Calculated properties

Q: What does hybrid DFT (HSE06) give for CsNa2SbBr6 (R3, no. 146)?
A: The computed E_gap is 3.93 eV.

Q: What does r²SCAN with spin–orbit coupling give for potassium yttrium niobium oxide (K2YNb5O15) (Cmmm, no. 65)?
A: The SOC-induced valence-band spin splitting is 0.00 meV, the valence-band spin-splitting strength α_v is 0.00 eV Å, the conduction-band spin splitting Δ_c is 0.00 meV and the spin-splitting coefficient α_CB is 0.00 eV Å.

Task: estimate the DFT (r2SCAN) result for TaNb2As (I-4).
Answer: n(As 4p) per atom summed over filled states 3.5 and occupied As 4p band center relative to the Fermi level -4.99 eV

Task: estimate the r²SCAN+U result for cesium rubidium neptunium chloride (CsRbNpCl6) (P-31c, no. 163).
Answer: distance to the convex hull 41 meV per atom and theoretical density 3.28 g cm⁻³

Task: estimate the DFT (r2SCAN) result for Sc8Ni2Ag intermetallic (C2/m, no. 12).
Answer: modulus of rigidity (G) 24.0 GPa, E-modulus 64.5 GPa, ν 0.34, theoretical density 4.20 g cm⁻³, bulk modulus 68.0 GPa and universal anisotropic index 0.56

Q: What does DFT (r2SCAN) give for rhodium gallium germanide (Rh4Ga3Ge) (P4/mmm, no. 123)?
A: The 4d-projected local density of states at the Fermi level per eV per rhodium atom is 0.43, the 4s-projected local density of states at the Fermi level per eV per gallium atom is 0.089, the 4p-projected local density of states at the Fermi level per eV per gallium atom is 0.13, the 4s-projected local density of states at the Fermi level per eV per germanium atom is 0.10 and the 4p-projected local density of states at the Fermi level per eV per germanium atom is 0.18.

Task: estimate the DFT (r2SCAN) result for Sc2MoAl3 intermetallic (R-3m, no. 166).
Answer: unscreened Drude plasma frequency ħω_p 3.65 eV, minimum Drude plasma frequency over polarization directions 3.04 eV, lowest volume plasmon energy E_p 16.09 eV, percentage of solar radiation absorbed by an opaque slab 45 %, luminous transmittance of a 10 nm thick film 25 % and bandwidth of hyperbolic dispersion 0.00 eV

Task: estimate the DFT (r2SCAN) result for the 119Sn Mössbauer spectrum of titanium tin antimonide (Ti6SnSb) (Pm-3, no. 200).
Answer: Sn Mössbauer isomer shift with respect to CaSnO3 or SnO2 1.46 mm/s and ΔE_Q(Sn) 0.00 mm/s

Q: What does r²SCAN shifted to the HSE06 gap give for lanthanum copper tin sulfide (LaCuSnS3) (P2_1/m, no. 11)?
A: The n_∞ is 2.68, the clamped-ion dielectric permittivity ε(∞) is 7.16, the real part of the complex refractive index at 589 nm is 2.95, the long-wavelength birefringence is 0.070, the birefringence at 589 nm is 0.052 and the direct-transition absorption onset at α = 1 × 10⁴ cm⁻¹ is 2.59 eV.

Q: What does DFT (r2SCAN) give for Tm5Ir3 intermetallic (P6_3/mcm, no. 193)?
A: The color coordinate L* is 78, the a* value is 6, the b* value is 1 and the metric chroma C*_ab is 7.

Q: What does DFT (r2SCAN) give for MgInGa2 (Cmcm)?
A: The formation energy per atom is -0.01 eV atom⁻¹.

Task: estimate the r²SCAN+rVV10 result for C12H13NO5 (P-1, no. 2).
Answer: formation energy per atom -0.39 eV atom⁻¹

Q: What does DFT (r2SCAN) give for Sr2NiPtAl4 intermetallic (Amm2, no. 38)?
A: The formation energy per atom is -0.66 eV atom⁻¹.

Task: estimate the DFT (r2SCAN) result for NdRh2Ge2 (I4/mmm).
Answer: Bader volume averaged over Nd sites 19.3 Å3, Bader volume averaged over Rh sites 18.6 Å3 and Bader volume averaged over Ge sites 16.9 Å3

Q: What does DFT (r2SCAN) give for lanthanum cobalt gold nitride (La6CoAu2N) (P2_1/c, no. 14)?
A: The maximum ρλ over the transport axes is 36.7 ×10⁻¹⁶ Ω m².

Q: What does r²SCAN+U give for CuSeO3 (Pbca, no. 61)?
A: The Se–O nearest-neighbor distance is 1.69 Å and the Cu–O nearest-neighbor distance is 1.97 Å.